Computed values

Ta on Mo's site beside a vacancy of S in free-standing monolayer 2H-MoS2
functional: dielectric-dependent range-separated hybrid r2SCAN
favored charge state with the Fermi energy at the gap centre: -1 e
q_max (stable charge states): 1 e
lower end of the range of stable charges: -1 e